DFT results

Hf(0001) slab in P6/mmm, hexagonal, 10.1 Å slab
functional: DFT-LDA
specific surface energy: 1.95 J/m2

CdBeSeTe(11-20) slab in P3m1, trigonal, 8.3 Å slab
functional: PBE+D3(BJ)
remark: doubtful: it includes the strain energy of another functional's geometry
specific surface energy: 0.47 J/m2

wurtzite MgTe in P63mc, (10-10) surface, 8.0 Å film
functional: r²SCAN
remark: doubtful: it includes the strain energy of another functional's geometry
specific surface energy: 0.34 J/m2

Li3InGa(11-20) slab in R3m, rhombohedral, 9.2 Å slab
functional: PET-OMat-S (machine-learned potential)
specific surface energy: 0.64 J/m2